BF(NH3) + F⁻ channel of DEA to gaseous BF2(NH3) by r2SCAN-D4//ωB97X-D3(BJ) (remark: not checked against measurements; a ligand is only loosely held, with no true bond) => reaction threshold energy from thermochemistry at 0 K 2.69 eV
the gas-phase ion-pair formation e⁻ + BFBr2 → BBr2⁺ + F⁻ + e⁻ by PBE0-D3(BJ)//ωB97X-D3(BJ) (remark: not checked against measurements) => reaction threshold energy from thermochemistry at 0 K 10.83 eV
gas-phase electron-impact dissociative ionization WFCl5 + e⁻ → F⁺ + WCl5 + 2e⁻ by PBE0-D3(BJ)//ωB97X-D3(BJ) (remark: not checked against measurements) => reaction threshold energy from thermochemistry at 0 K 21.15 eV
dipolar dissociation (DD) channel e⁻ + TiF2(NH2) → F⁻ + [TiF(NH2)]⁺ + e⁻ (gas phase) by ωB97M-V//ωB97X-D3(BJ) (remark: not checked against measurements) => reaction threshold energy from thermochemistry at 0 K 10.11 eV